First-principles data

Calculations on a free-standing (112) film of 16 cation layers cut from tetragonal (P42/nmc) ZrO2 (indexed on a 3.6 × 3.6 × 5.2 Å cell, bare) with one-shot HSE06 on r2SCAN+rVV10 orbitals and geometries (remark: this method missed its lab check; the k-mesh can miss a band edge) yield an IE from the bulk valence band edge (two-face mean) of 7.78 eV. Calculations on a slab model of the monoclinic Hf0.5Zr0.5O2 (-111) surface (P21/c, free-standing, 8 cation layers) (Hf and Zr ordered on alternating planes, unpassivated) with r2SCAN+rVV10 (remark: not checked against measurements; the k-mesh can miss a band edge) yield an ionization potential (IP) at the face with the higher vacuum level of 6.84 eV, an E_vac − E_VBM at the surface with the lower E_vac of 6.81 eV, an electron affinity (EA) at the higher-vacuum-level face of 2.93 eV, an EA (lower-vacuum-level face) of 2.90 eV and a calculated band-gap energy (counting any surface states) of 3.90 eV. Calculations on a freestanding (111)-oriented film of cubic HfO2 (P-43m, 8 cation layers thick) (adsorbates: none, symmetry: constrained) with one-shot HSE06 on r2SCAN+rVV10 orbitals and geometries (remark: not checked against measurements; keeps its phase only while its symmetry is held; the k-mesh can miss a band edge) yield an ionization potential (IP) at the face with the higher vacuum level of 7.84 eV, an E_vac − E_VBM at the surface with the lower E_vac of 7.79 eV, an electron affinity (EA) at the higher-vacuum-level face of 2.24 eV, an EA (lower-vacuum-level face) of 2.20 eV and a calculated band-gap energy (counting any surface states) of 5.59 eV.